Relaxed structures from a DFT study of Mg at the (11-24)[1-100] symmetric tilt grain boundary in hcp Ru

They can include metastable forms and reference structures, such as a clean host or a free molecule. Learned potentials proposed many of the starting structures, and made any amorphous part.

A bicrystal and its third vector (MgRu119), relaxed in r2SCAN:
120
Lattice="4.6836 -6.8859 0 4.6836 6.8859 0 0.0002 0 25.816" pbc="T T T"
Ru 4.289 -2.728 0
Ru 2.74 0.711 0
Ru 7.419 0.711 0
Ru 4.29 4.155 0
Ru 5.077 -5.182 1.161
Ru 1.949 -1.74 1.163
Ru 6.636 -1.739 1.163
Ru 5.076 1.704 1.163
Ru 4.276 -0.72 1.779
Ru 2.75 2.722 1.778
Ru 7.434 2.723 1.778
Ru 4.276 6.165 1.782
Ru 5.044 -3.056 2.616
Ru 1.984 0.384 2.619
Ru 6.666 0.386 2.616
Ru 5.044 3.829 2.62
Ru 4.254 -5.437 3.56
Ru 2.773 -1.993 3.558
Ru 7.454 -1.997 3.561
Ru 4.254 1.447 3.561
Ru 5.073 -0.932 4.336
Ru 1.952 2.51 4.336
Ru 6.636 2.515 4.333
Ru 5.072 5.956 4.334
Ru 4.3 -3.318 5.188
Ru 2.724 0.125 5.193
Ru 7.408 0.128 5.186
Ru 4.302 3.57 5.189
Ru 5.082 -5.69 6.007
Ru 1.946 -2.254 6.012
Ru 6.63 -2.246 6.006
Ru 5.079 1.19 6.012
Ru 4.29 -1.2 6.882
Ru 2.731 2.242 6.878
Ru 7.423 2.243 6.877
Ru 4.289 5.686 6.877
Ru 5.063 -3.574 7.697
Ru 1.958 -0.134 7.699
Ru 6.637 -0.13 7.682
Ru 5.067 3.311 7.698
Ru 4.301 -5.956 8.547
Ru 7.417 -2.513 8.541
Ru 4.29 0.932 8.535
Ru 2.732 -2.513 8.557
Ru 5.109 -1.441 9.341
Ru 1.912 2.009 9.344
Ru 6.609 1.994 9.329
Ru 5.104 5.437 9.326
Ru 7.409 -0.38 10.221
Ru 4.322 -3.836 10.274
Ru 2.693 -0.385 10.27
Ru 4.316 3.049 10.277
Ru 5.067 0.709 11.024
Ru 5.072 -6.181 11.119
Ru 6.63 -2.775 11.051
Ru 1.916 -2.722 11.123
Ru 4.257 -1.733 11.745
Ru 2.737 1.719 11.746
Ru 7.406 1.761 11.745
Ru 4.304 5.169 11.751
Ru 5.097 -4.166 12.908
Ru 1.938 -0.716 12.908
Mg 6.605 -0.686 12.908
Ru 5.067 2.688 12.908
Ru 4.258 -1.732 14.071
Ru 2.738 1.719 14.071
Ru 7.407 1.761 14.071
Ru 4.305 5.169 14.066
Ru 5.073 -6.181 14.697
Ru 1.917 -2.722 14.693
Ru 6.63 -2.775 14.765
Ru 5.068 0.709 14.792
Ru 4.322 -3.836 15.542
Ru 2.693 -0.385 15.546
Ru 4.316 3.049 15.539
Ru 7.409 -0.38 15.595
Ru 5.109 -1.441 16.475
Ru 1.913 2.009 16.472
Ru 6.61 1.994 16.488
Ru 5.105 5.437 16.491
Ru 4.302 -5.956 17.27
Ru 2.733 -2.513 17.259
Ru 7.417 -2.513 17.276
Ru 4.29 0.931 17.282
Ru 5.064 -3.574 18.119
Ru 1.958 -0.134 18.117
Ru 6.638 -0.13 18.134
Ru 5.067 3.31 18.118
Ru 4.291 -1.2 18.934
Ru 2.731 2.242 18.939
Ru 7.424 2.243 18.94
Ru 4.289 5.686 18.939
Ru 5.082 -5.69 19.809
Ru 1.946 -2.254 19.805
Ru 6.631 -2.246 19.811
Ru 5.079 1.19 19.805
Ru 4.301 -3.318 20.628
Ru 2.725 0.125 20.624
Ru 7.409 0.128 20.63
Ru 4.302 3.569 20.628
Ru 5.074 -0.932 21.48
Ru 1.953 2.509 21.481
Ru 6.636 2.515 21.483
Ru 5.073 5.956 21.483
Ru 4.254 -5.436 22.257
Ru 2.773 -1.993 22.258
Ru 7.454 -1.998 22.256
Ru 4.255 1.447 22.256
Ru 5.044 -3.056 23.2
Ru 1.984 0.384 23.197
Ru 6.666 0.386 23.201
Ru 5.044 3.829 23.197
Ru 4.277 -0.72 24.037
Ru 2.75 2.722 24.038
Ru 7.434 2.723 24.038
Ru 4.276 6.166 24.035
Ru 5.078 -5.182 24.655
Ru 1.949 -1.739 24.653
Ru 6.636 -1.739 24.653
Ru 5.076 1.704 24.654

A bicrystal and its third vector (MgRu59), relaxed in r2SCAN:
60
Lattice="4.6836 0 0.0001 0 6.8859 0 0.0005 0 25.868" pbc="T T T"
Ru 2.739 0.714 0
Ru 4.293 4.159 0
Ru 0.394 1.704 1.162
Ru 1.951 5.149 1.164
Ru 2.749 2.724 1.775
Ru 4.277 6.167 1.78
Ru 1.984 0.385 2.618
Ru 0.361 3.83 2.617
Ru 4.253 1.453 3.56
Ru 2.772 4.893 3.558
Ru 1.952 2.516 4.331
Ru 0.389 5.959 4.333
Ru 2.725 0.13 5.185
Ru 4.299 3.572 5.184
Ru 0.399 1.195 6.012
Ru 1.945 4.637 6.008
Ru 2.734 2.244 6.874
Ru 4.29 5.69 6.88
Ru 0.383 3.312 7.699
Ru 1.953 6.754 7.683
Ru 4.296 0.936 8.534
Ru 2.736 4.374 8.543
Ru 1.927 2.009 9.344
Ru 0.416 5.452 9.343
Ru 2.723 6.515 10.223
Ru 4.31 3.055 10.284
Ru 0.373 0.704 11.036
Ru 1.939 4.115 11.045
Ru 2.734 1.746 11.767
Ru 4.274 5.15 11.784
Ru 0.405 2.686 12.934
Mg 1.92 6.201 12.934
Ru 2.735 1.746 14.102
Ru 4.276 5.15 14.085
Ru 0.375 0.705 14.834
Ru 1.942 4.116 14.824
Ru 4.313 3.056 15.584
Ru 2.726 6.516 15.646
Ru 1.93 2.01 16.525
Ru 0.419 5.453 16.526
Ru 4.299 0.937 17.335
Ru 2.739 4.375 17.326
Ru 0.386 3.313 18.17
Ru 1.956 6.755 18.186
Ru 2.738 2.245 18.994
Ru 4.293 5.691 18.989
Ru 0.402 1.196 19.857
Ru 1.949 4.638 19.86
Ru 2.729 0.131 20.684
Ru 4.303 3.573 20.685
Ru 1.955 2.517 21.538
Ru 0.393 5.96 21.536
Ru 4.257 1.454 22.309
Ru 2.775 4.894 22.311
Ru 1.987 0.385 23.251
Ru 0.364 3.831 23.251
Ru 2.753 2.724 24.094
Ru 4.28 6.168 24.09
Ru 0.397 1.706 24.707
Ru 1.954 5.149 24.705
